{"compound": "bare RuAl(110) surface", "system": "surface Ru atom (bonded to 6 Al and 4 Ru, and to Cl and Al of the adsorbate; 0.1 Å above the adsorbate-free surface's top heavy atom; one of 2 alike) beside intact adsorbed AlCl3, coverage 1.00 per nm²", "method": "PBEsol ΔSCF on r2SCAN+rVV10 geometries", "remark": "its lab check passed, but had no case like this; at best metastable, as a reacted form is lower", "core-level Ru 3d5/2 binding-energy shift (relative to the substrate's own line) [eV]": 0.13}
{"compound": "MoOBr_ad on the Si termination of tetragonal MoSi₂(112) already bearing O adatoms at an areal density of 12.1 nm⁻²", "system": "1.24 nm² cell", "method": "r2SCAN+rVV10//rev-vdW-DF2", "remark": "the same calculation in rev-vdW-DF2 missed its lab check on clean surfaces; the surface itself rearranges; the layer rearranges into a higher form than its reference, and a lower one may exist; the layer has a lower arrangement that the search missed; may include a further rebuilding of the surface", "adsorption energy (negative if bound) [eV]": -4.30, "change in adsorption energy from the clean surface (positive if weaker) [eV]": 1.53}
{"compound": "amorphous InGaZnO₄ (a-InGaZnO₄)", "system": "O atom (neighbours Zn at 1.98 Å (which has 4 O), In at 2.11 Å (6 O), In at 2.14 Å (3 O), Zn at 2.22 Å (4 O); 3.5 Å from the defect) at an O vacancy holding one H (charge 0; as H on metal; the missing O was bonded to 1 In and 3 Zn; nearest metals In at 1.6 Å, Zn at 2.2 Å, Zn at 2.3 Å, Zn at 3.0 Å and In at 3.2 Å)", "method": "HSE06 on r2SCAN geometries", "remark": "not checked against measurements; a learned potential made the glass; it may ionize in a larger cell; this form is never the stable one in HSE06", "isotropic ¹⁷O hyperfine coupling [MHz]": -73.3, "principal ¹⁷O hyperfine value (smallest in size) [MHz]": -65.3, "principal ¹⁷O hyperfine value (middle in size) [MHz]": -65.6, "principal ¹⁷O hyperfine value (largest in size) [MHz]": -88.9}
{"compound": "gaseous TaH2F", "system": "name: fluorodihydridotantalum", "method": "CCSD(T)//ωB97X-D3(BJ)", "remark": "not checked against measurements; a ground state's spin is unsure", "adiabatic electron affinity [eV]": 0.68, "anion vertical detachment energy [eV]": 1.03}
{"compound": "reaction cyclo[CH(SiCl3)CHCHCHCH]* → (Cp)* + SiCl3* on Ni/Si-terminated NiSi(010) (axes b < a < c)", "method": "rev-vdW-DF2", "remark": "not checked against measurements", "reaction energy (each species adsorbed separately) [eV]": -0.43}
{"compound": "NiAl", "space_group": "Pm-3m", "system": "free-standing 3.04 nm thick (110) film, 15 atomic layers, with 8.6 O atoms/nm² adsorbed in an ordered layer on the top face", "method": "r²SCAN", "remark": "not checked against measurements", "adsorption energy per O atom (against ½ O2, negative if bound, without zero-point energy) [eV]": -3.66}
{"compound": "molybdenum cluster (n = 2) on a bare ZrN(100) substrate", "system": "lowest flat-lying form", "method": "r2SCAN+rVV10", "shortest Mo-Mo distance within the cluster [Å]": 2.15, "shortest distance to a surface N atom [Å]": 2.10, "net Bader charge on the cluster [e]": -0.46, "net Hirshfeld spin moment on the cluster [μB]": 1.0, "adhesion energy against the free cluster frozen in this shape (positive if bound) [eV]": 4.54}
{"compound": "Ru(0001)-(2×2) with 0.25 ML of O in hcp sites", "system": "C atom (bonded to 3 F and C) of intact adsorbed CF3COOH, coverage 0.99 per nm²", "method": "r2SCAN ΔSCF on r2SCAN+rVV10 geometries", "remark": "not checked against measurements", "core-level C 1s binding-energy shift (relative to C bonded to 3 F and C in gaseous CF3COOH, after adding the adsorbate-free surface's work function) [eV]": -1.74, "initial-state part of the C 1s shift (relative to C bonded to 3 F and C in gaseous CF3COOH, after adding the adsorbate-free surface's work function) [eV]": 0.32, "final-state (screening) part of the C 1s shift (relative to C bonded to 3 F and C in gaseous CF3COOH, after adding the adsorbate-free surface's work function) [eV]": -2.06}
{"compound": "a free-standing (010) film of 6 cation layers cut from polar orthorhombic (Pca21) Hf0.5Zr0.5O2", "system": "polar axis c, Hf and Zr in alternate planes, with 2 × (O added as a peroxide) on each face per 27 Å² cell", "method": "r2SCAN+rVV10", "remark": "not checked against measurements; the k-mesh can miss a band edge", "ionisation energy (mean of both faces) [eV]": 7.99, "electron affinity (mean of both faces) [eV]": 4.88, "theoretical band gap (counting any surface states) [eV]": 3.11}
{"compound": "TaNCl₂ on N-terminated ε-TaN(10-11)", "method": "RPBE//rev-vdW-DF2", "remark": "the same calculation in rev-vdW-DF2 missed its lab check; some starts fell apart, so it may be short-lived", "formation energy (against Ta(s), HCl(g), NH3(g) and H2(g)) [eV]": -4.34}
{"compound": "CH₃F on the Al-terminated (110) surface of Al₃Ti", "method": "r2SCAN+rVV10//rev-vdW-DF2", "remark": "the same calculation in rev-vdW-DF2 missed its lab check on binding energies", "harmonic free energy of adsorption at 10 Pa (200 °C) [eV]": 0.73, "harmonic free energy of adsorption at 10 Pa (300 °C) [eV]": 0.93, "harmonic free energy of adsorption at 10 Pa (400 °C) [eV]": 1.12}
{"compound": "bare Ta(110)", "system": "ordered monolayer of the thiol C4H10S (R-SH → RS* + ½ H2, R = butyl), 3.72 molecules per nm², 2 per cell", "method": "r2SCAN+rVV10 on rev-vdW-DF2 geometries", "remark": "not checked against measurements", "reaction energy per molecule (from the uncoated surface and the gas, negative if favourable) [eV]": -3.40, "work function of the uncoated surface [eV]": 5.01}
{"compound": "substitutional Y on the Al site at the 180° domain wall lying in the (11-20) plane of wurtzite AlN", "system": "the armchair inversion boundary, charge 0, one defect per 107 Å² of wall, wall moving held flat", "method": "HSE06 on r2SCAN+rVV10 geometries", "remark": "not checked against measurements", "barrier for the wall to step through the defect (easier direction) [eV]": 1.823, "barrier for the wall to step through the defect (harder direction) [eV]": 1.823, "highest overall climb for the wall to pass the defect (easier direction) [eV]": 2.118, "highest overall climb for the wall to pass the defect (harder direction) [eV]": 2.118, "barrier for the same area of wall without the defect [eV]": 2.017}
{"compound": "OH-terminated SiO₂(101) (α-cristobalite, single silanols, 4.9 OH nm⁻²)", "system": "etch step (*O)2HfF2 + HCl(g) → (*O)HfClF2···*OH (HCl adding across the Hf-O back bond; once the site has reacted with 1 HF; Hf in place of the reacting Si atom; the site also has a dative bond to *OH), 1.63 nm² cell", "method": "r2SCAN+rVV10", "remark": "charges from the smooth valence density", "Bader charge of the reacting Hf atom at the transition state [e]": 2.71, "Bader charge of the reacting O atom at the transition state [e]": -1.45, "Bader charge of the reacting Cl atom at the transition state [e]": -0.52, "Bader charge of the reacting H atom at the transition state [e]": 0.48}
{"compound": "rhombohedral alumina", "space_group": "#167", "system": "(01-12) cleavage, corundum-type structure, cut between atomic planes 1.35 Å apart, with O outermost on both sides", "method": "PBEsol on rescaled r2SCAN geometries", "remark": "not checked against measurements", "relaxed work of separation (both faces together, in the 1×1 cell) [J/m²]": 3.65, "rigid work of separation (both faces together, unrelaxed) [J/m²]": 4.67, "peak traction (in rigid separation, estimated at r2SCAN's peak opening) [GPa]": 40.2}
{"compound": "clean Pt(111)", "system": "butanal adsorbed, 1.07 nm² cell", "method": "transition-state theory on optB88-vdW//r2SCAN+rVV10", "remark": "not checked against measurements; its electronic state is in doubt", "Arrhenius activation energy of molecular desorption (250 °C) [eV]": 0.64, "log10 of the rate constant of molecular desorption in s⁻¹ (150 °C)": 10.7, "log10 of the rate constant of molecular desorption in s⁻¹ (250 °C)": 12.2}